{"compound": "NaZr3Te6", "space_group": "P-3m1", "method": "rev-vdW-DF2", "enthalpy of formation [eV per atom]": -0.92}
{"compound": "La4ThN4", "space_group": "R-3m", "method": "r2SCAN", "remark": "the magnetic order is undecided", "site magnetic moment (max.) [μB]": 0.07, "magnetization [T]": 0.06, "absolute spin polarisation at the Fermi level [%]": 5}
{"compound": "RbBiO2", "space_group": "C2/c", "method": "HSE06+D3", "enthalpy of formation [eV per atom]": -1.39}
{"compound": "MgInGaTe4", "space_group": "I-4", "method": "HSE06+D3", "magnetic moment per atom [Bohr magnetons per atom]": 0.00}
{"compound": "PbMgF6", "space_group": "R-3", "method": "r²SCAN+rVV10", "shear elastic modulus [GPa]": 28, "Young's modulus of elasticity [GPa]": 66}
{"compound": "cubic AlP(110) surface", "system": "against: Si", "method": "r²SCAN+rVV10", "ionization potential (semilocal DFT) [eV]": 5.95, "EA (semi-local DFT) [eV]": 4.08}
{"compound": "Ir2OsTe8", "space_group": "P-1", "method": "r²SCAN+rVV10", "crystallographic density Dx [g/cm^3]": 9.87, "energy relative to competing phases [meV atom⁻¹]": 7, "cohesive energy Ec [eV per atom]": 4.22, "density of states at the Fermi level [per eV per atom]": 0.09}
{"compound": "Hf36ZrSi17C18", "space_group": "P-6m2", "method": "r2SCAN", "enthalpy of formation [eV per atom]": -0.83}
{"compound": "NaCaYF6", "space_group": "P3", "method": "r2SCAN", "V/N [Å³/atom]": 12.1}
{"compound": "CaO2", "space_group": "C2/c", "system": "(10-1) surface", "method": "r2SCAN", "E_surf [J/m²]": 0.55}
{"compound": "Cu2SiO3", "space_group": "P212121", "method": "r2SCAN", "magnetic moment per atom [Bohr magnetons per atom]": 0.00}
{"compound": "La3Re2O9", "space_group": "P-1", "method": "r2SCAN", "shear elastic modulus [GPa]": 62, "Young's modulus of elasticity [GPa]": 162}
{"compound": "Mn2Zn5Ga", "space_group": "Pbam", "method": "r2SCAN", "shear elastic modulus [GPa]": 59, "Young's modulus of elasticity [GPa]": 145}
{"compound": "BaZn2(AsO4)2", "space_group": "P21/c", "method": "HSE06", "computed energy gap [eV]": 5.20}
{"compound": "CaTm2S4", "space_group": "Pnma", "method": "r2SCAN", "enthalpy of formation [eV per atom]": -2.44}
{"compound": "SrAu11Ge", "space_group": "C2/m", "method": "r2SCAN", "V/N [Å³/atom]": 19.3}